According to r2SCAN+rVV10, the (01-18) surface plane of La$_{3}$SrTe$_{4}$ in R-3m has a WF of 2.82 eV.
According to r2SCAN, the (10-1) surface plane of Zr$_{6}$N$_{5}$ in C2/m has a WF of 2.68 eV.
According to r2SCAN, the (11-20) surface of Zr5In3C in P63/mcm has a WF of 4.49 eV.
According to r2SCAN, the (0001) surface plane of 1T-palladium ditelluride has a WF of 4.83 eV.
At the r2SCAN level, the (10-10) surface plane of Bi$_{2}$CoZr$_{6}$ in P-62m (spin-paired calculation) shows a WF of 3.89 eV.
According to r2SCAN, the (321) surface plane of Sn$_{2}$AlNb$_{5}$ in I4/mcm has a WF of 4.31 eV.
According to r2SCAN, the (110) surface plane of cobalt digermanide in Fm-3m (spin-paired calculation) has a WF of 4.78 eV.
According to r2SCAN+rVV10, the (11-2) surface plane of SnBa$_{6}$O$_{2}$ in C2/m has a WF of 2.31 eV.
According to r2SCAN, the (010) surface of Ti3Zn2Al2 in Cmmm has a WF of 4.60 eV.
At the r2SCAN+rVV10 level, the (20-21) surface of BaZn3Al2 in P6/mmm shows a WF of 3.15 eV.
At the r2SCAN level, the (2-1-16) surface plane of AlCd$_{8}$Au$_{6}$ in R-3 shows a WF of 4.27 eV.
At the r2SCAN level, the (001) surface plane of Sc$_{6}$AsS$_{3}$ in P2$_{1}$/m shows a WF of 3.27 eV.